First-principles data

DD-r2SCANH with spin-orbit coupling gives Cs2Na2HfTe4 (C222) a minimum direct energy gap less the fundamental gap with the dielectric-dependent hybrid DD-r²SCANH of 0.12 eV.

DD-r2SCANH with spin-orbit coupling predicts that I-copper(I) tetrathiomolybdate has a minimum direct energy gap less the fundamental gap with the dielectric-dependent hybrid DD-r²SCANH of 0.36 eV.

DD-r2SCANH with spin-orbit coupling predicts that rhombohedral Li3AuC4 (lithium gold carbide) (R32) has a minimum direct energy gap less the fundamental gap with the dielectric-dependent hybrid DD-r²SCANH of 0.58 eV.

DD-r2SCANH predicts that orthorhombic Li2B2O3F2 (Ccc2) has a minimum direct energy gap less the fundamental gap with the dielectric-dependent hybrid DD-r²SCANH of 0.31 eV.

DD-r2SCANH with spin-orbit coupling gives tetragonal LiScHfO4 (lithium scandium hafnium oxide) (I-4m2) a minimum direct energy gap less the fundamental gap with the dielectric-dependent hybrid DD-r²SCANH of 0.56 eV.

DD-r2SCANH with spin-orbit coupling predicts that RbB2F7 (C2) has a minimum direct energy gap less the fundamental gap with the dielectric-dependent hybrid DD-r²SCANH of 0.00 eV.

DD-r2SCANH with spin-orbit coupling predicts that tetragonal RbHgCl3 (rubidium mercury chloride) (P4/mmm) has a minimum direct energy gap less the fundamental gap with the dielectric-dependent hybrid DD-r²SCANH of 1.31 eV.

DD-r2SCANH with spin-orbit coupling gives monoclinic BaB2O4 (BBO) (P2_1/c) a minimum direct energy gap less the fundamental gap with the dielectric-dependent hybrid DD-r²SCANH of 0.07 eV.